DFT results

freestanding (101)-oriented tetragonal HfO2 (P42/nmc) thin film with a thickness of 6 cation layers, indexed on a 3.6 × 3.6 × 5.2 Å cell, with 2 H2O taken up on each face, doped with 2 Y for Hf and 1 O vacancy per 45 Å² cell, dopants in the second cation layer at the face with the lower vacuum level before doping by PBEsol on r2SCAN+rVV10 geometries (remark: not checked against measurements) => solution energy relative to bixbyite Y2O3 and monoclinic HfO2 -0.364 eV per Y
a free-standing (101) film of 6 cation layers cut from tetragonal (P42/nmc) Hf0.5Zr0.5O2, indexed on a 3.6 × 3.6 × 5.2 Å cell, Hf and Zr in alternate planes, bare, doped with 1 Y for Hf and 1 interstitial H per 45 Å² cell, dopants in the second cation layer by one-shot HSE06 on r2SCAN+rVV10 orbitals and geometries (remark: not checked against measurements; the doped film is only metastable) => E_sol relative to bixbyite Y2O3 and H2O (taken up) and monoclinic HfO2 (given off) -0.217 eV per Y